{"compound": "Th2BiN2", "space_group": "I4/mmm", "system": "at 4 GPa", "method": "PBEsol", "lowest Γ-point phonon frequency excluding acoustic modes (imaginary reported as negative) [cm^-1]": 67.68}